Simulation summary

Crystal; Case; Theory; Remark; Energy change on moving the solute from a substitutional site in bulk RuAl to the most stable segregation site [eV]
Mg substituting for Al at the Σ5 (310)[001] symmetric tilt grain boundary in CsCl-type RuAl; one solute atom per 0.84 nm²; RPBE; not checked against measurements; -0.98